zinc-blende boron monoarsenide, hydrogen dopant on an arsenic site (H_As), neutral, H relaxed off the site | HSE06 (partly with r2SCAN force constants) + T-matrix and Boltzmann transport (remark: the same calculation in r2SCAN missed its lab check; rough, as it's largely extrapolated to long waves; from a small supercell, whose images affect the defect strongly) | phonon thermal conductivity at 300 K and a defect density of 1 × 10²¹ cm⁻³ 34.0 W/m·K
3C-carborundum in F-43m, #216, chlorine dopant on a carbon site (Cl_C), charge +1, no free-carrier scattering | r2SCAN + T-matrix and Boltzmann transport (remark: this method missed its lab check on dopants that give free carriers; the defect's scattering is probably a little low; may not be converged in the phonon mesh) | lattice thermal conductivity κ_L (300 K, 1e17 defects/cm³) 503 W/m·K | lattice thermal conductivity (LTC) with 1 × 10^18 defects/cm^3 at T = 300 K 486 W/m·K | lattice thermal conductivity at 300 K for a defect concentration of 1 × 10¹⁹ cm⁻³ 400 W/m·K | phonon thermal conductivity at 300 K and a defect density of 1 × 10²⁰ cm⁻³ 236 W/m·K | phonon thermal conductivity at 300 K and a defect density of 1 × 10²¹ cm⁻³ 109 W/m·K
α-germanium, iron interstitial defect (Fe_i), charge +1, 3 unpaired electrons, no free-carrier scattering, 1e20 defects/cm³ | HSE06 (partly with r2SCAN force constants) + T-matrix and Boltzmann transport (remark: the same calculation in r2SCAN missed its lab check on dopants that give free carriers; leaves out scattering by the defect's spin or reorientation; rough, as its electronic state depends on the k-points; rough, as an atom is too loosely held to be harmonic) | lattice thermal conductivity at 300 K with defect scattering from force-constant changes only (defect mass neglected) 40.3 W/m·K
ZnInGaO4 (IGZO) in R3m, #160, antimony dopant on a zinc site (Sb_Zn), ordered model, charge +3, no free-carrier scattering, averaged over directions | r2SCAN + T-matrix and Boltzmann transport (remark: this method missed its lab check on dopants that give free carriers; the defect's scattering is probably a little low; the real, disordered material conducts heat much less well) | lattice thermal conductivity κ_L (300 K, 1e17 defects/cm³) 24.8 W/m·K | lattice thermal conductivity (LTC) with 1 × 10^18 defects/cm^3 at T = 300 K 24.6 W/m·K | lattice thermal conductivity at 300 K for a defect concentration of 1 × 10¹⁹ cm⁻³ 23.5 W/m·K | phonon thermal conductivity at 300 K and a defect density of 1 × 10²⁰ cm⁻³ 18.1 W/m·K | phonon thermal conductivity at 300 K and a defect density of 1 × 10²¹ cm⁻³ 9.74 W/m·K
beta-trisilicon tetranitride, gold dopant on a silicon site (Au_Si), charge -3, Au relaxed off the site, no free-carrier scattering, averaged over directions | r2SCAN + T-matrix and Boltzmann transport (remark: this method missed its lab check on dopants that give free carriers; the defect's scattering is probably a little low; this method makes the pure crystal's conductivity far too high) | lattice thermal conductivity κ_L (300 K, 1e17 defects/cm³) 202 W/m·K | lattice thermal conductivity (LTC) with 1 × 10^18 defects/cm^3 at T = 300 K 184 W/m·K | lattice thermal conductivity at 300 K for a defect concentration of 1 × 10¹⁹ cm⁻³ 119 W/m·K | phonon thermal conductivity at 300 K and a defect density of 1 × 10²⁰ cm⁻³ 39.3 W/m·K
beta-Ga2O3 in C2/m, C on O's site, threefold (two tetrahedral Ga neighbors) O site, charge +4, C relaxed off the site, like an interstitial beside a vacancy, no free-carrier scattering, 1e20 defects/cm³, averaged over directions | PBEsol (partly with r2SCAN force constants) + T-matrix and Boltzmann transport (remark: the same calculation in r2SCAN missed its lab check on dopants that give free carriers; the defect's scattering is probably a little low; rough, as an atom is too loosely held to be harmonic) | lattice thermal conductivity at 300 K with defect scattering from force-constant changes only 8.17 W/m·K
alpha-aluminium oxide in R-3c, #167, cadmium dopant on an aluminum site (Cd_Al), charge -1, no free-carrier scattering, 1e20 defects/cm³, averaged over directions | r2SCAN + T-matrix and Boltzmann transport (remark: this method missed its lab check on dopants that give free carriers; may not be converged in the phonon mesh) | lattice thermal conductivity at 300 K with defect scattering from the mass difference only 30.6 W/m·K
zinc-blende GaAs in F-43m, Au on Ga's site, charge -2, no free-carrier scattering, 1e20 defects/cm³ | HSE06 (partly with r2SCAN force constants) + T-matrix and Boltzmann transport (remark: the same calculation in r2SCAN missed its lab check on dopants that give free carriers; from a small supercell, whose images affect the defect strongly) | lattice thermal conductivity at 300 K with defect scattering from the mass difference only 27.3 W/m·K
wurtzite aluminium nitride, lithium dopant on an aluminum site (Li_Al), neutral, 2 unpaired electrons, averaged over directions | PBEsol (partly with r2SCAN force constants) + T-matrix and Boltzmann transport (remark: the same calculation in r2SCAN missed its lab check; leaves out scattering by the defect's spin or reorientation; the change in the bonds probably reaches beyond the atoms calculated; rough, as its electronic state depends on the k-points; sensitive to a small gap between the defect's levels) | lattice thermal conductivity κ_L (300 K, 1e17 defects/cm³) 312 W/m·K | lattice thermal conductivity (LTC) with 1 × 10^18 defects/cm^3 at T = 300 K 305 W/m·K | lattice thermal conductivity at 300 K for a defect concentration of 1 × 10¹⁹ cm⁻³ 258 W/m·K | phonon thermal conductivity at 300 K and a defect density of 1 × 10²⁰ cm⁻³ 129 W/m·K | phonon thermal conductivity at 300 K and a defect density of 1 × 10²¹ cm⁻³ 38.9 W/m·K
wurtzite beryllium monoxide, sulfur dopant on an oxygen site (S_O), neutral, 1e20 defects/cm³, averaged over directions | PBEsol (partly with r2SCAN force constants) + T-matrix and Boltzmann transport (remark: the same calculation in r2SCAN missed its lab check) | phonon thermal conductivity at 300 K with mean free paths limited to 20 nm by boundary scattering 46.2 W/m·K | phonon thermal conductivity at 300 K with mean free paths limited to 100 nm by boundary scattering 104 W/m·K | phonon thermal conductivity at 300 K with mean free paths limited to 1000 nm by boundary scattering 173 W/m·K
BN (boron nitride) in F-43m, #216, hydrogen dopant on a nitrogen site (H_N), charge +1, 1 unpaired electron, no free-carrier scattering | r2SCAN + T-matrix and Boltzmann transport (remark: this method missed its lab check on dopants that give free carriers; the defect's scattering is probably a little low; leaves out scattering by the defect's spin or reorientation) | lattice thermal conductivity κ_L (300 K, 1e17 defects/cm³) 809 W/m·K | lattice thermal conductivity (LTC) with 1 × 10^18 defects/cm^3 at T = 300 K 769 W/m·K | lattice thermal conductivity at 300 K for a defect concentration of 1 × 10¹⁹ cm⁻³ 587 W/m·K | phonon thermal conductivity at 300 K and a defect density of 1 × 10²⁰ cm⁻³ 262 W/m·K | phonon thermal conductivity at 300 K and a defect density of 1 × 10²¹ cm⁻³ 80.9 W/m·K
zinc-blende GeSi in F-43m, Zr on Si's site, ordered model, neutral, Zr relaxed off the site | r2SCAN + T-matrix and Boltzmann transport (remark: this method missed its lab check; the real, disordered material conducts heat much less well) | lattice thermal conductivity κ_L (300 K, 1e17 defects/cm³) 126 W/m·K | lattice thermal conductivity (LTC) with 1 × 10^18 defects/cm^3 at T = 300 K 117 W/m·K | lattice thermal conductivity at 300 K for a defect concentration of 1 × 10¹⁹ cm⁻³ 80.9 W/m·K | phonon thermal conductivity at 300 K and a defect density of 1 × 10²⁰ cm⁻³ 34.8 W/m·K | phonon thermal conductivity at 300 K and a defect density of 1 × 10²¹ cm⁻³ 11.9 W/m·K
diamond cubic Si in Fd-3m, O on Si's site, neutral, O relaxed off the site, like an interstitial beside a vacancy, 1e20 defects/cm³ | r2SCAN + T-matrix and Boltzmann transport (remark: this method missed its lab check) | phonon thermal conductivity at 300 K with mean free paths limited to 20 nm by boundary scattering 11.8 W/m·K | phonon thermal conductivity at 300 K with mean free paths limited to 100 nm by boundary scattering 19.9 W/m·K | phonon thermal conductivity at 300 K with mean free paths limited to 1000 nm by boundary scattering 27.3 W/m·K
cubic diamond (carbon), substitutional chlorine (Cl_C), charge +2, 1 unpaired electron, no free-carrier scattering | r2SCAN + T-matrix and Boltzmann transport (remark: this method missed its lab check on dopants that give free carriers; leaves out scattering by the defect's spin or reorientation) | lattice thermal conductivity κ_L (300 K, 1e17 defects/cm³) 2320 W/m·K | lattice thermal conductivity (LTC) with 1 × 10^18 defects/cm^3 at T = 300 K 2140 W/m·K | lattice thermal conductivity at 300 K for a defect concentration of 1 × 10¹⁹ cm⁻³ 1410 W/m·K | phonon thermal conductivity at 300 K and a defect density of 1 × 10²⁰ cm⁻³ 536 W/m·K
zinc-blende InAs in F-43m, interstitial Cu, charge +1, no free-carrier scattering, 1e20 defects/cm³ | PBEsol (partly with r2SCAN force constants) + T-matrix and Boltzmann transport (remark: the same calculation in r2SCAN missed its lab check on dopants that give free carriers; the defect's scattering is probably a little low; the host's gap nearly or wholly closes in this functional) | phonon thermal conductivity at 300 K with mean free paths limited to 20 nm by boundary scattering 2.56 W/m·K | phonon thermal conductivity at 300 K with mean free paths limited to 100 nm by boundary scattering 4.79 W/m·K | phonon thermal conductivity at 300 K with mean free paths limited to 1000 nm by boundary scattering 8.59 W/m·K
hexagonal gallium mononitride, niobium dopant on a gallium site (Nb_Ga), charge +2, no free-carrier scattering, 1e20 defects/cm³ | HSE06 (partly with r2SCAN force constants) + T-matrix and Boltzmann transport (remark: the same calculation in r2SCAN missed its lab check on dopants that give free carriers; the defect's scattering is probably a little low; from a small supercell, whose images affect the defect strongly) | lattice thermal conductivity perpendicular to the c axis at 300 K 161 W/m·K | κ_L ∥ c at 300 K 143 W/m·K
rutile germanium oxide in P4_2/mnm, #136, indium dopant on a germanium site (In_Ge), charge -1, no free-carrier scattering, 1e20 defects/cm³, averaged over directions | HSE06 (partly with r2SCAN force constants) + T-matrix and Boltzmann transport (remark: the same calculation in r2SCAN missed its lab check on dopants that give free carriers) | lattice thermal conductivity at 300 K with defect scattering from the mass difference only 49.0 W/m·K
cubic aluminium antimonide, nickel interstitial defect (Ni_i), neutral, 1e20 defects/cm³ | r2SCAN + T-matrix and Boltzmann transport (remark: this method missed its lab check) | lattice thermal conductivity at 300 K with defect scattering from force-constant changes only (defect mass neglected) 34.8 W/m·K
m-hafnium dioxide, aluminum dopant on a hafnium site (Al_Hf), charge -1, no free-carrier scattering, 1e20 defects/cm³, averaged over directions | r2SCAN + T-matrix and Boltzmann transport (remark: this method missed its lab check on dopants that give free carriers; the defect's scattering is probably a little low; the host's anharmonic force constants fit less well than usual) | lattice thermal conductivity at 300 K with defect scattering from force-constant changes only 10.5 W/m·K
rock-salt magnesium monoxide, nickel dopant on a magnesium site (Ni_Mg), neutral, 2 unpaired electrons | PBEsol (partly with r2SCAN force constants) + T-matrix and Boltzmann transport (remark: the same calculation in r2SCAN missed its lab check; leaves out scattering by the defect's spin or reorientation) | lattice thermal conductivity κ_L (300 K, 1e17 defects/cm³) 54.2 W/m·K | lattice thermal conductivity (LTC) with 1 × 10^18 defects/cm^3 at T = 300 K 54.1 W/m·K | lattice thermal conductivity at 300 K for a defect concentration of 1 × 10¹⁹ cm⁻³ 52.9 W/m·K | phonon thermal conductivity at 300 K and a defect density of 1 × 10²⁰ cm⁻³ 45.7 W/m·K | phonon thermal conductivity at 300 K and a defect density of 1 × 10²¹ cm⁻³ 27.8 W/m·K
cubic gallium monophosphide, silicon dopant on a gallium site (Si_Ga), charge +1, no free-carrier scattering, 1e20 defects/cm³ | PBEsol (partly with r2SCAN force constants) + T-matrix and Boltzmann transport (remark: the same calculation in r2SCAN missed its lab check on dopants that give free carriers; the defect's scattering is probably a little low) | lattice thermal conductivity at 300 K with defect scattering from force-constant changes only 82.0 W/m·K
cubic indium sesquioxide, selenium dopant on an oxygen site (Se_O), neutral | r2SCAN + T-matrix and Boltzmann transport (remark: this method missed its lab check) | lattice thermal conductivity κ_L (300 K, 1e17 defects/cm³) 13.4 W/m·K | lattice thermal conductivity (LTC) with 1 × 10^18 defects/cm^3 at T = 300 K 13.4 W/m·K | lattice thermal conductivity at 300 K for a defect concentration of 1 × 10¹⁹ cm⁻³ 13.0 W/m·K | phonon thermal conductivity at 300 K and a defect density of 1 × 10²⁰ cm⁻³ 10.7 W/m·K | phonon thermal conductivity at 300 K and a defect density of 1 × 10²¹ cm⁻³ 6.34 W/m·K
zinc-blende AlAs in F-43m, C on As's site, charge -1, no free-carrier scattering, 1e20 defects/cm³ | PBEsol (partly with r2SCAN force constants) + T-matrix and Boltzmann transport (remark: the same calculation in r2SCAN missed its lab check on dopants that give free carriers) | lattice thermal conductivity at 300 K with defect scattering from the mass difference only 47.0 W/m·K